DFT results

| Compound | Space group | Theory | Result |
|---|---|---|---|
| Ca2RhZn2 | Immm | r²SCAN | perceptual lightness L* 81; colour parameter a* 0.00; CIELAB b* 1; C* value in CIELAB color space 1 |
| MgCrPd14 | P4/mmm | r²SCAN | occupation n_3d per Cr atom 4.8; chromium 3d band centre (filled states only, Fermi level at zero) -1.91 eV; occupation n_4d per Pd atom 9.3; palladium 4d band centre (filled states only, Fermi level at zero) -2.58 eV |